Task: estimate the optB88-vdW//rev-vdW-DF2 result for acac_ad + CH3OH_ad → Hacac_ad + CH3O_ad on the (10-15) surface of Ru (Hacac: acetylacetone (enol), acac: acetylacetonate) (remark: the same calculation in rev-vdW-DF2 missed its lab check; a lower minimum lies just before the saddle).
Answer: activation barrier from the separately adsorbed reactants 0.28 eV

Task: estimate the RPBE//rev-vdW-DF2 result for the surface reaction Rh(CH2CHCHCH2)* + O* ⟶ Rh(CH2CHCCH2)* + OH* on the Rh(111) slab.
Answer: activation barrier from the separately adsorbed reactants 1.57 eV

Task: estimate the optB88-vdW//rev-vdW-DF2 result for the reaction Mo(EtCp)* + H* → Mo* + EtCpH* on Mo(110) (EtCpH: 1-ethylcyclopentadiene) (remark: the same calculation in rev-vdW-DF2 missed its lab check; the saddle is only one stage's, and another may be higher; DFT didn't follow the whole path).
Answer: activation barrier from the separately adsorbed reactants 1.74 eV

Q: What does RPBE//rev-vdW-DF2 give for the CH(a) + O(a) → OH(a) + C(a) step at the iridium (111) surface?
A: The activation barrier from the separately adsorbed reactants is 1.95 eV.